Calculated properties

* (Zn, W) co-doped monoclinic ZrO2 (P21/c) with 6.25% Zn and 6.25% W on the cation sites, no applied stress, one SQS realization with cell contents Zr28Zn2W2O64: HSE06 on r²SCAN+rVV10 geometries (remark: not checked against measurements) energy relative to the polar Pca21 phase -54.7 meV per formula unit
* amorphous In-Zn oxide (In:Zn = 1:2), Zn atom (bonded to 4 O; 3.68 Å from the defect) at an O vacancy (charge 0; the missing O was bonded to 2 In and 2 Zn; nearest metals Zn at 1.7 Å, In at 2.1 Å, In at 2.1 Å, Zn at 2.7 Å and Zn at 3.3 Å): DFT-r2SCAN (remark: not checked against measurements; a learned potential made the glass; it may ionize in a larger cell; with the core hole its sign may differ) initial-state Zn 1s binding-energy shift (relative to its element's mean in the defect-free film) -0.14 eV, initial-state Zn 1s binding-energy shift (relative to the same atom without the defect) 0.03 eV
* wurtzite aluminium nitride, defect pair of an oxygen-on-nitrogen substitution and a zinc-on-aluminum substitution, charge +1, spin 1/2, about Cs symmetry, nucleus: N with 4 Al at 1.88 to 1.90 Å, 2.96 Å from the atom with the most spin: DD-PBE0 on HSE06 geometries isotropic ¹⁴N hyperfine coupling a 2.06 MHz, axial ¹⁴N hyperfine coupling b (A∥ = a + 2b) 2.67 MHz, quadrupole coupling eQVzz/h of ¹⁴N 0.37 MHz, net spin on the atom (in its Voronoi cell) 0.047 electrons
* Ru(0001)-(2×2) with 0.25 ML of O in hcp sites, F atom (bonded to S; one of 2 alike) of intact adsorbed SF4, at a coverage of 0.99/nm²: r²SCAN+rVV10 (remark: at best metastable, as a reacted form is lower; a bond of the surface opens) bond length F-S 1.61 Å, height above the adsorbate-free surface's top heavy atom 2.0 Å
* bare (100)-oriented copper surface, surface Cu atom (bonded to 8 Cu, and to N of the adsorbate; 0.1 Å above the adsorbate-free surface's top heavy atom; one of 4 alike) beside the adsorbed product of the step N2H4 → NH2* + NH2* (N2H4 dissociates at its N-N bond), at a coverage of 0.99/nm²: r²SCAN ΔSCF on r²SCAN+rVV10 geometries (remark: the product may have lower forms) core-level Cu 2p3/2 binding energy (from the Fermi level, calibrated to one measured line) 932.40 eV, core-level Cu 2p3/2 binding-energy shift (relative to the substrate's own line) -0.41 eV, initial-state part of the Cu 2p3/2 shift (relative to the substrate's own line) -0.32 eV, final-state (screening) part of the Cu 2p3/2 shift (relative to the substrate's own line) -0.09 eV
* reaction CuCl* + H* → Cu* + HCl* on Al/Cu-terminated θ-CuAl2(101): rev-vdW-DF2 (remark: the saddle is only one stage's, and another may be higher; DFT didn't follow the whole path) Cu-Cl distance in the transition state (breaking bond) 2.43 Å, Cl-H distance in the transition state (forming bond) 1.49 Å, magnitude of the transition state's imaginary frequency (rigid slab) 497 cm-1, net Bader charge on the adsorbate in the transition state -0.99 e, zero-point correction to the forward barrier -0.10 eV
* initially bare Ge(100), with buckled dimers (p(2×2)), then modified (added F: 3.1 per nm²), recoil ejection of GeF from the surface, kick along the outward normal to the group GeF as a whole, which has 3 Ge-Ge bonds to the surface and whose Ge lies 1.67 Å below the highest atom, 1.28 nm² cell at 0 K: r²SCAN+rVV10 on r²SCAN geometries (remark: the same calculation in r2SCAN missed its lab check on differences between elements' cohesive energies) frozen-atom removal energy (to take neutral GeF far away with every atom frozen) 4.72 eV
* α-In2Se3-structured In2S3 bilayer, back to back with the fourfold sides outermost, AbBcA BaCcB → AbBcA CbAaC sliding, under +4% biaxial strain, stacking listed bottom to top, anions in uppercase: r²SCAN+rVV10 (remark: this method missed its lab check) width of a shear domain wall (Frenkel-Kontorova model) 2.84 nm
* α-cristobalite SiO2(101) with 4.9 single silanols per nm², reaction O-AlMe(OiPr)* + H2O → O-AlMe(OH)* + iPrOH (co-reactant's ligand exchange; following O-H* + AlMe2(OiPr) → O-AlMe(OiPr)* + CH4; the grafted Al is bonded to one O and one OH of the surface), 1.63 nm² cell: HSE06-D3(BJ)//r²SCAN+rVV10 calculated gap of the thin slab with its surface states (before the step) 6.22 eV, highest occupied level of the slab (before the step, relative to vacuum) -7.50 eV, lowest unoccupied level of the slab (before the step, relative to vacuum) -1.28 eV, calculated gap of the thin slab with its surface states (at the transition state) 6.77 eV, calculated gap of the thin slab with its surface states (after the step, with any gaseous product gone) 6.48 eV, highest occupied level of the slab (after the step, with any gaseous product gone, relative to vacuum) -8.12 eV
* zinc-blende GaAs in F-43m, interstitial W, charge +1, spin 1/2, about C3v symmetry, nucleus: As with 4 Ga at 2.48 to 2.59 Å and 1 W at 2.78 Å, 2.78 Å from the atom with the most spin, mean of 3 alike: r²SCAN on HSE06 geometries quadrupole coupling eQVzz/h of ⁷⁵As 30.3 MHz, net spin on the atom (in its Voronoi cell) 0.054 electrons
* diamond cubic elemental silicon in Fd-3m, defect pair of substitutional carbon and a chromium interstitial defect, overall spin moment 5 μB when the defect charge is +1, 4 μB when it is 0, metastable arrangement when it is 0: HISS (remark: the pair isn't bound at some charges; a lower electronic state isn't ruled out; such values missed their lab check) vertical photoionization energy (electron release from charge 0) 0.08 eV, vertical emission energy if radiative (hole capture at charge 0) 1.34 eV
* rhodium aluminide in Pm-3m, copper-on-aluminum substitution: DFT-r2SCAN (remark: not checked against measurements) solution energy (against bulk Cu and bulk Al) 1.45 eV
* β-Si3N4(0001) with 6.0 NH2 and 6.0 NH per nm², reaction N-ZrCl2(NH2)* + NH3 → N-ZrCl(NH2)2* + HCl (co-reactant's ligand exchange; following N-H* + ZrCl4 → N-ZrCl3* + HCl and then N-ZrCl3* + NH3 → N-ZrCl2(NH2)* + HCl; the grafted Zr is bonded to one N and three NH2 of the surface), 1.50 nm² cell: transition-state theory on r²SCAN+rVV10 (remark: this method missed its lab check on barriers; the products lie above the transition state) log10 of the rate constant of crossing the barrier in s⁻¹ (from the adsorbed state, 300 °C) 3.3, log10 of the rate constant of crossing the barrier in s⁻¹ (from the adsorbed state, 400 °C) 4.4
* elementary step Pt(CH3)2(CO)2* + * → Pt(CH3)2(CO)* + CO* on Pt(111): RPBE//rev-vdW-DF2 (remark: this method puts whole depositions too far uphill) reaction energy (each species adsorbed separately) -0.32 eV
* the aqueous cleavage of the Si-Si bond of Si(OH)3-Si(GeH3)3 (a cluster model of SiGe) by F⁻, 3 further explicit waters, etchant at 1 mol/L, associative path: r²SCAN-D4/SMD//B3LYP-D4 (remark: this method missed its lab check) Gibbs energy of the product complex relative to the separated reactants (25 °C) -71.6 kJ/mol
* ordered Ga0.875Al0.125As in F-43m, zinc interstitial defect, alloy with an ordered atomic arrangement: r²SCAN with HSE06 band edges (remark: a lower state may be missing) zero phonon line (hole capture at charge +1) 0.96 eV, relaxation energy (hole capture at charge +1) 0.50 eV, emission width at 300 K (hole capture at charge +1) 0.38 eV